We ran r2SCAN on Re3La3O11 (No. 201) and found that its V/N is 12 A^3/atom. When SnAlO2 (No. 14) is calculated with r2SCAN+rVV10, the V/N is 14 A^3/atom. When SnCr2Te5 (No. 12) is calculated with r2SCAN+rVV10, the V/N is 28 A^3/atom. When Fe2ThGe2 (No. 139) is calculated with r2SCAN, the V/N is 18 A^3/atom.